AlGaN2 (P3m1), 3 + 3 superlattice / DFT-PBEsol / average volume per atom: 11 Å3/atom
Ti2NiCu (P4/nmm) / EAM (force field) / Voigt–Reuss–Hill shear modulus: 36.70 GPa / Young's modulus (Voigt–Reuss–Hill average): 99.40 GPa / second-order elastic constant C11: 126.3 GPa / second-order elastic constant C12: 110.2 GPa / second-order elastic constant C13: 104.5 GPa / second-order elastic constant C33: 131.4 GPa [experimental value: Ti2NiCu (amorphous): Young's modulus = 93 GPa]
Cd2SSe (P63mc) / DFT-r2SCAN / average volume per atom: 27 Å3/atom
MoSeTe (P-6m2) / DFT-r2SCAN (remark: doubtful: it includes the strain energy of another functional's geometry) / enthalpy of formation: -0.5 eV/atom
CdCl2, sheet / PBE+D3(BJ) / enthalpy of formation: -1.2 eV/atom
ZrTiN2 (P-6m2), 1 + 1 superlattice / RPBE / density of states N(E) averaged over approximately EF ± 0.4 eV: 0.321 states/eV per atom
MgCdZn2Te4 (P3m1), 1 + 1 superlattice / DFT-PBEsol / average volume per atom: 31 Å3/atom
ordered Sn0.75Si0.125Ge0.125 (P-4m2), 3 + 3 superlattice / GFN1-xTB (tight binding) / average volume per atom: 31 Å3/atom
VS2, two-dimensional crystal, two layers, turned 180°, S over S / DFT (LDA) (remark: doubtful) / work function φ: 6.3 eV
PbSnSSe (Pmm2) / MACE-MPA-0 (machine-learned potential) / bulk elastic modulus: 41 GPa
TaS2, two-dimensional crystal, two layers, parallel, S over Ta / DFT-PBEsol / density of states N(E) averaged over approximately EF ± 0.2 eV: 0.717 states/eV per atom
SnGe3Se2S2 (Pm), 2 + 2 superlattice / DFT-PBEsol / average volume per atom: 22 Å3/atom
ZrTiCl2F2 (P-6m2), 1 + 1 superlattice / SevenNet-l3i5 (machine-learned potential) / Γ-point frequency of the computational cell's topmost phonon branch: 432.7 1/cm
LaCeCu2Sn2 (P-6m2), 2 + 2 superlattice / SevenNet-0 (machine-learned potential) / Voigt–Reuss–Hill shear modulus: 21.26 GPa / Young's modulus (Voigt–Reuss–Hill average): 57.11 GPa
Zr2MoWGe4Si4 (Pmc21), 2 + 2 superlattice / PET-OMAD-S (machine-learned potential) / Voigt–Reuss–Hill shear modulus: 90.13 GPa / Young's modulus (Voigt–Reuss–Hill average): 225.5 GPa / polycrystalline Poisson's ratio ν (Hill average): 0.251 / speed of sound (longitudinal, polycrystalline): 5.908 km s⁻¹ / speed of sound (shear waves, polycrystal): 3.407 km s⁻¹ / Debye temperature from elastic constants: 452.5 K
kesterite Cu2ZnSnSe4 / MS2 (remark: doubtful: it includes the strain energy of another functional's geometry) / enthalpy of formation: -0.3 eV/atom [experimental value: formation enthalpy = -391.91 kJ/mol (298 K, calorimetry from elements)]